First-principles data

Calculations on an O atom (bonded to 1 In and 2 Ga; 2.44 Å from the defect) at interstitial H (charge +1; as a hydroxyl; nearest metals Ga at 2.3 Å, Ga at 2.5 Å, In at 3.2 Å, Ga at 3.4 Å and In at 3.5 Å) in amorphous InGaZnO4 (cooled at 270 K/ps) with HSE06 on r²SCAN geometries (remark: such values missed their lab check; a learned potential made the glass; includes a lasting rearrangement of the glass) yield a ¹⁷O C_Q of 5.05 MHz.